Cu₄PtSi (C2/m, No. 12)
functional: r2SCAN
reflectance (λ = 450 nm): 46 %
reflectance (λ = 550 nm): 59 %
reflectance (λ = 633 nm): 66 %
reflectance (λ = 650 nm): 67 %

Au₃Sr₂ (R3̄m, No. 166)
functional: r2SCAN
electric field gradient (EFG) V_zz at strontium nuclei: 0.38 ×10²¹ V/m²
asymmetry parameter η of the Sr EFG tensor: 0.00
magnitude of e²qQ/h at the Sr site: 2.78 MHz
highest Sr NQR frequency: 0.464 MHz

CoFe₄Hf₅ (P4/mmm, No. 123)
functional: r2SCAN
DOS at the Fermi level: 0.37 per eV per atom

CoNaK₂F₆ (Immm, No. 71)
functional: r2SCAN+U
⟨q_Bader⟩(K): 0.90 e
⟨q_Bader⟩(Na): 0.90 e
⟨q_Bader⟩(Co): 1.99 e
⟨q_Bader⟩(F): -0.78 e

NiMnIO6 (C2/c)
functional: r2SCAN+U
fully spin-polarised energy range at the top of the valence band: 0.75 eV
onset of opposite-spin states above the bottom of the conduction band: 1.77 eV

TaHf₃Ca₃N₈ (R3̄m, No. 166)
functional: r2SCAN
worst-axis ρ_0λ: 68.2 ×10⁻¹⁶ Ω m²
transport spin polarisation: -63 %

C22H28Ag2N4O10S2 (P-1)
functional: r2SCAN+rVV10
calculated E_g^dir: 2.16 eV

CoPtGe2 (Pmc21)
functional: r2SCAN
imaginary part of the interband dielectric function at 3 eV: 16
imaginary part of the interband dielectric function at 5 eV: 13

C₂₀H₂₂O₄ (C2, No. 5)
functional: r2SCAN+rVV10 shifted to the HSE06 gap
threshold energy for direct absorption of 1 per micrometer: 3.05 eV
calculated energy difference ΔE (absorption onset minus band gap): 0.18 eV
threshold energy for direct absorption of 10 per micrometer: 3.93 eV
direct contribution to the absorption coefficient at 589 nm: 0.00 per μm
photovoltaic efficiency limit of a 0.5 μm film from direct optical transitions: 4.6 %

C14H24Br3CoN4 (P-1)
functional: r2SCAN+rVV10
E(VB) − E(VB−1): 0.08 eV

double perovskite OsZnBa₂O₆
functional: r2SCAN
electric field gradient (EFG) V_zz at barium nuclei: 0.00 ×10²¹ V/m²
electric field gradient (EFG) V_zz at zinc nuclei: 0.00 ×10²¹ V/m²
electric field gradient (EFG) V_zz at osmium nuclei: 0.00 ×10²¹ V/m²
electric field gradient (EFG) V_zz at oxygen nuclei: 7.12 ×10²¹ V/m²
asymmetry parameter η of the O EFG tensor: 0.00
magnitude of e²qQ/h at the O site: 4.41 MHz

Au₄Hf₃Si₂ (P6̄2m, No. 189)
functional: r2SCAN
imaginary part of the interband dielectric function at 3 eV: 20
imaginary part of the interband dielectric function at 5 eV: 10

Ga₂Pd₄Y₃ (C2/m, No. 12)
functional: r2SCAN
Drude plasma energy ħΩ_p: 3.77 eV
Fermi velocity v_F (rms): 4.07 ×10⁵ m/s
figure of merit ρ_0λ: 15.6 ×10⁻¹⁶ Ω m²
ω_p,min: 2.47 eV
maximum plasma frequency: 4.75 eV
ρ_0λ along the best axis: 10.2 ×10⁻¹⁶ Ω m²

ordered CaBr₁.₅Cl₀.₅ (P3̄m1, No. 164)
functional: r2SCAN+rVV10
effective mass of holes in the a–b plane: 3.0 m₀
effective mass of holes in the c direction: 0.66 m₀

C₁₀H₁₈O₄Pb (P1̄, No. 2)
functional: r2SCAN+rVV10 shifted to the HSE06 gap
n (λ = 589 nm, E at 42° to b): 1.67
principal refractive index at 589 nm (axis inclined 50° to c): 1.67
principal refractive index at 589 nm (axis inclined 41° to c): 1.71

W₂CrK₃O₉ (P3̄m1, No. 164)
functional: HSE06
largest absolute integrated magnetization in any Cr atomic sphere: 2.42 μ_B

CrVO4 (C2/m)
functional: r2SCAN+U
average Bader volume of Cr: 7.5 Å3
average Bader volume of V: 6.7 Å3
average Bader volume of O: 13.2 Å3

TiO₇I₂ (Cmc2₁, No. 36)
functional: r2SCAN+rVV10 shifted to the HSE06 gap
long-wavelength refractive index: 2.13
electronic dielectric constant: 4.54
index of refraction n for 589 nm light: 2.21
Δn(λ → ∞): 0.200
589 nm birefringence: 0.230
reciprocal dispersive power: 20

Pd₂BaLiGe₂ (P3̄m1, No. 164)
functional: r2SCAN
Ba 5d contribution to N(E_F) in states per eV per Ba atom: 0.64
Pd 4d contribution to N(E_F) in states per eV per Pd atom: 0.24
Ge 4s contribution to N(E_F) in states per eV per Ge atom: 0.037
Ge 4p contribution to N(E_F) in states per eV per Ge atom: 0.56

ordered ZrGa₀.₅Al₂.₅ (Pbam, No. 55)
functional: r2SCAN
Zr 4d contribution to N(E_F) in states per eV per Zr atom: 0.80
Ga 4s contribution to N(E_F) in states per eV per Ga atom: 0.084
Ga 4p contribution to N(E_F) in states per eV per Ga atom: 0.21
Al 3p contribution to N(E_F) in states per eV per Al atom: 0.20

InCo₂La₆ (C2/m, No. 12)
functional: r2SCAN
electric field gradient (EFG) V_zz at cobalt nuclei: 10.2 ×10²¹ V/m²
asymmetry parameter η of the Co EFG tensor: 0.16
magnitude of e²qQ/h at the Co site: 103 MHz
highest Co NQR frequency: 22.1 MHz
electric field gradient (EFG) V_zz at indium nuclei: 2.64 ×10²¹ V/m²
asymmetry parameter η of the In EFG tensor: 0.51

Nb₂UK₃O₉ (P3̄m1, No. 164)
functional: r2SCAN+U
E_f: -3.0 eV per atom

MnLiH₃ (Pmmn, No. 59)
functional: r2SCAN
NN Mn–H separation: 1.73 angstrom
NN Li–H separation: 1.83 angstrom

Mn₆Li₅O₁₂ (P1, No. 1)
functional: r2SCAN+U
number of electrons in occupied 3d states per Mn atom: 4.9
occupied Mn 3d band center relative to the valence band maximum: -3.87 eV
number of electrons in occupied 2p states per O atom: 5.1
occupied O 2p band center relative to the valence band maximum: -3.55 eV